{"formula": "Zn2Au2Ba3P4", "sg": "P-3m1, trigonal", "xc": "HSE06", "N(E) within ~0.4 eV of E_F [states/eV per atom]": 0.104}
{"formula": "ZrScPSe(11-20)", "sg": "R3m, rhombohedral", "case": "d_slab = 5.5 Å", "xc": "PBEsol", "N(E) within ~0.2 eV of E_F [states/eV per atom]": 0.567}